Calculated properties

(01-18) MgAlAsTe surface (R3m, No. 160) | r²SCAN+rVV10 | surface energy: 0.59 J/m2
Cr3Ir (Pm-3n), (210) surface | r²SCAN | surface energy: 2.40 J/m2
Zr₂CoGe₂ (C2/m, No. 12) | r²SCAN | magnetic moment: 0.00 μB/atom
monoclinic Nb₆C₅ | r²SCAN | formation energy: -0.70 eV/atom
Hg₂CdTe₂S (Cc, No. 9) | r²SCAN+rVV10 | formation energy: -0.31 eV/atom
GeAs₂ (germanium diarsenide) (Pbam, No. 55) | r²SCAN+D4 | magnetic moment: 0.00 μB/atom
(110) Y₁₇Bi₆ScO₃₆ surface (P1, No. 1) | r²SCAN | surface energy: 1.00 J/m2
ScAg2Ga (Fm-3m) | r²SCAN | formation energy: -0.29 eV/atom
Ga₂SiTe (I-42d, No. 122) | TASK | calculated excess of the least direct gap over the band gap in TASK: 0.15 eV
Lu₂MnTiO₆ (P2₁/c, No. 14) | r²SCAN+U | bulk modulus: 174 GPa
Ag₂CdSiTe₂Se₂ (C2, No. 5) | the study of doping limits (r²SCAN+rVV10, against HSE06's band edges) | n-type doping limit below the conduction-band bottom: 0.59 eV | p-type doping limit above the valence-band top: 0.32 eV
(110) Fe₅Co₃ surface (Im-3m, No. 229) | r²SCAN | adsorption energy of whole N2 in r2SCAN: -0.66 eV
Y₆Co₂Ga (Immm, No. 71), neutral yttrium vacancy, Y-rich conditions | r²SCAN | formation energy: 1.83 eV
GaO (Imm2), (110) surface | r²SCAN | ionization potential: 5.81 eV
(20-1) YAuTe₂ surface (Cm, No. 8) | r²SCAN (remark: may be polar) | surface energy: 0.18 J/m2
Al4SnO7 (C2/c) | r²SCAN+rVV10 | formation energy: -2.90 eV/atom
PbCu₂SiS₄ (P3₂21, No. 154) | the study of doping limits (r²SCAN+rVV10, against HSE06's band edges) | n-type doping limit below the conduction-band bottom: 1.298 eV | p-type doping limit above the valence-band top: 0.35 eV
zinc-blende BeS (F-43m) | r²SCAN+rVV10 | electron effective mass: 0.37 m_e
Sc5C2N2 (R-3m), (0001) surface | r²SCAN | surface energy: 1.38 J/m2
Li₃ScBr₆ (lithium scandium bromide) (C2, No. 5) | r²SCAN+rVV10 | volume: 24.2 Å³/atom
PdAs₂ (palladium diarsenide) (Pnnm, No. 58), (101) surface, slab: large | RPBE | adsorption energy of O by RPBE: 1.424 eV | adsorption energy of OOH by RPBE: 3.73 eV | adsorption energy of O less that of OOH by RPBE: -2.30 eV
Ni₃GeTe₂ (P6₃/mmc, No. 194) | r²SCAN+rVV10 | formation energy: -0.26 eV/atom
V₂MnCo₃Ga₂ (Pn-3m, No. 224) | r²SCAN | largest atomic moment: 2.17 μB | magnetisation: 0.25 T | size of the spin polarisation at Fermi level: 100 % | lead of parallel spins over the best other order: -47 meV per magnetic atom
(105) LiMg₂Ag₂ surface (I4/mmm, No. 139) | r²SCAN | surface energy: 0.80 J/m2
(111) Gd₂NiPtO₆ surface (P2₁/c, No. 14) | r²SCAN | surface energy: 1.64 J/m2
ordered Mg₀.₁₂₅Cd₀.₈₇₅BeSi₂As₄ (I-4, No. 82) | r²SCANh | volume: 21.2 Å³/atom
Bi3InO7 (C2221) | HSE | calculated least direct gap: 0.50 eV
Ca₂Cu (Pnma, No. 62) | HSE | calculated band gap: 0.00 eV
Pt₅Te₄ (P2₁/c, No. 14), cobalt interstitial | r²SCAN | binding energy of one added Co atom: -1.32 eV | volume that one added Co atom takes up: 12.1 Å³ | change of the cell's net moment with one Co atom added: 1.79 μB
(101) ordered Ta₀.₅Nb₀.₅O₂ surface (I4₁/a, No. 88) | r²SCAN (remark: perhaps lowered by a distortion) | surface energy: 1.30 J/m2
CaTi₂SnO₆ (Pmn2₁, No. 31) | HSE | volume: 11.9 Å³/atom
Rb₂Pb₂Te₃ (I2₁3, No. 199) | r²SCAN+rVV10 | volume: 38.4 Å³/atom